Computed values

r2SCAN on HSE06 geometries run on rutile TiO2 [P4_2/mnm, tetragonal], Ta replacing Ti, charge 0, spin 1/2, about C2v symmetry, nucleus: O with 3 Ti at 1.86 to 2.03 Å, 2.03 Å from the atom with the most spin, mean of 2 alike, the lower in isotropic coupling's size of 2 such (remark: the defect's images may have set the spin's place; in a test radical the isotropic part was over 25% off the all-electron value) finished: Fermi contact hyperfine coupling a_iso of ¹⁷O = 3.80 MHz, A_dip(¹⁷O) (A∥ = A_iso + 2A_dip) = -1.91 MHz
HSE06 hybrid DFT run on monoclinic HfO2, complex of an interstitial Li atom and Lu replacing Hf, charge +1, spin 1/2, about C1 symmetry, nucleus: O with 3 Hf at 2.04 to 2.17 Å, 2.72 Å from the atom with the most spin finished: Fermi contact hyperfine coupling a_iso of ¹⁷O = -11.6 MHz, A_dip(¹⁷O) (A∥ = A_iso + 2A_dip) = -11.9 MHz, electric quadrupole interaction constant eQV_zz/h of O-17 = -1.35 MHz, EFG asymmetry (Vxx − Vyy)/Vzz = 0.56, spin-up minus spin-down electron count in the atom's Voronoi cell = 0.068 electrons, s contribution to the site's PAW-sphere spin magnetisation = 0.002 electrons
HSE06 hybrid DFT run on monoclinic ZrO2, Ca replacing Zr, charge -1, spin 1/2, about C1 symmetry, nucleus: O with 3 Zr at 2.04 to 2.18 Å, 2.75 Å from the atom with the most spin (remark: this charge is never the stable one) finished: Fermi contact hyperfine coupling a_iso of ¹⁷O = -9.22 MHz, A_dip(¹⁷O) (A∥ = A_iso + 2A_dip) = -9.08 MHz, electric quadrupole interaction constant eQV_zz/h of O-17 = -1.19 MHz, EFG asymmetry (Vxx − Vyy)/Vzz = 0.47, spin-up minus spin-down electron count in the atom's Voronoi cell = 0.051 electrons, s contribution to the site's PAW-sphere spin magnetisation = 0.002 electrons
r2SCAN on HSE06 geometries run on monoclinic Ga2O3, Mo replacing Ga, charge 0, spin 3/2, on the Ga site with 6 O at a mean 2.00 Å, about Cs symmetry, nucleus: O with 2 Ga at 1.82 Å and 1 Mo at 2.06 Å, 2.06 Å from the atom with the most spin (remark: in a test radical the isotropic part was over 25% off the all-electron value) finished: Fermi contact hyperfine coupling a_iso of ¹⁷O = -2.28 MHz, A_dip(¹⁷O) (A∥ = A_iso + 2A_dip) = -1.80 MHz
DD-PBE0 on HSE06 geometries run on theta-Al2O3, complex of an O vacancy and Ga replacing Al, charge -1, spin 1/2, on the Al site with 4 O at a mean 1.77 Å and the O site with 3 Al at a mean 1.79 Å, about C1 symmetry, nucleus: O with 2 Al at 1.80 to 1.84 Å and 1 Ga at 1.91 Å, 4.36 Å from the atom with the most spin finished: Fermi contact hyperfine coupling a_iso of ¹⁷O = -63.4 MHz, A_dip(¹⁷O) (A∥ = A_iso + 2A_dip) = -6.23 MHz, electric quadrupole interaction constant eQV_zz/h of O-17 = 2.64 MHz, spin-up minus spin-down electron count in the atom's Voronoi cell = 0.041 electrons
r2SCAN on HSE06 geometries run on ZrHfO4 [Pc, monoclinic], complex of La replacing Hf and Al replacing Hf, polar orthorhombic phase, Hf and Zr in alternate (001) planes, charge -1, spin 1/2, about C1 symmetry, nucleus: O with 1 Al at 2.00 Å, 1 Hf at 2.08 Å, 1 O at 2.20 Å and 1 Zr at 2.22 Å, 2.2 Å from the atom with the most spin (remark: this charge is never the stable one; in a test radical the isotropic part was over 25% off the all-electron value) finished: Fermi contact hyperfine coupling a_iso of ¹⁷O = -83.3 MHz, A_dip(¹⁷O) (A∥ = A_iso + 2A_dip) = -58.6 MHz
r2SCAN on HSE06 geometries run on tetragonal TiSrO3 [I4/mcm, tetragonal], Zn replacing Ti, charge -1, spin 1/2, about C1 symmetry, nucleus: O with 2 Ti at 1.98 to 2.10 Å and 3 Sr at 2.70 to 2.80 Å, 2.34 Å from the atom with the most spin (remark: this charge is never the stable one; some of the distortion may be the host's own; in a test radical the isotropic part was over 25% off the all-electron value) finished: Fermi contact hyperfine coupling a_iso of ¹⁷O = -62.8 MHz, A_dip(¹⁷O) (A∥ = A_iso + 2A_dip) = -60.7 MHz
DD-PBE0 on HSE06 geometries run on MgO, complex of N replacing O and Li replacing Mg, charge +1, spin 1/2, about C1 symmetry, nucleus: O with 6 Mg at 2.09 to 2.16 Å, 2.77 Å from the atom with the most spin (remark: this charge is never the stable one) finished: Fermi contact hyperfine coupling a_iso of ¹⁷O = -2.27 MHz, A_dip(¹⁷O) (A∥ = A_iso + 2A_dip) = -3.24 MHz, spin-up minus spin-down electron count in the atom's Voronoi cell = 0.016 electrons
DD-PBE0 on HSE06 geometries run on HfSiO4 [I4_1/amd, tetragonal], Zn replacing Hf, charge -1, spin 1/2, about Cs symmetry, nucleus: O with 1 Si at 1.57 Å and 1 Hf at 2.09 Å, 2.54 Å from the atom with the most spin (remark: this charge is never the stable one) finished: Fermi contact hyperfine coupling a_iso of ¹⁷O = -13.2 MHz, A_dip(¹⁷O) (A∥ = A_iso + 2A_dip) = -15.9 MHz, spin-up minus spin-down electron count in the atom's Voronoi cell = 0.091 electrons
r2SCAN on HSE06 geometries run on rutile GeO2 [P42/mnm], Al on Ge's site next to Al on Ge's site, charge -1, spin 1/2, about Cs symmetry, nucleus: O with 2 Ge at 1.85 to 1.87 Å and 1 Al at 1.91 Å, 2.67 Å from the atom with the most spin, mean of 2 alike (remark: in a test radical the isotropic part was over 25% off the all-electron value) finished: Fermi contact hyperfine coupling a_iso of ¹⁷O = -6.02 MHz, A_dip(¹⁷O) (A∥ = A_iso + 2A_dip) = -6.43 MHz
PBEsol on HSE06 geometries run on cubic Y2O3 [Ia-3, cubic], complex of Zr replacing Y and Hf replacing Y, charge +1, spin 1/2, on the Y site with 6 O at a mean 2.28 Å and the Y site with 6 O at a mean 2.28 Å, about C1 symmetry, nucleus: O with 1 Zr at 2.26 Å and 3 Y at 2.28 to 2.36 Å, 2.26 Å from the atom with the most spin finished: Fermi contact hyperfine coupling a_iso of ¹⁷O = -13.9 MHz, A_dip(¹⁷O) (A∥ = A_iso + 2A_dip) = -1.34 MHz, electric quadrupole interaction constant eQV_zz/h of O-17 = -1.58 MHz, spin-up minus spin-down electron count in the atom's Voronoi cell = 0.014 electrons